DFT results

amorphous InGaZnO4 cooled from the melt at 270 K/ps, O atom (bonded to 2 In and 1 Ga; 3.56 Å from the defect) at interstitial H (charge -1; as H on metal; nearest metals Zn at 1.6 Å, In at 1.8 Å, Ga at 2.5 Å, Zn at 3.0 Å and In at 3.2 Å) by LAK on r2SCAN geometries (remark: such values missed their lab check; a learned potential made the glass; usually not the lowest form at this charge) → quadrupole coupling C_Q of ¹⁷O 3.91 MHz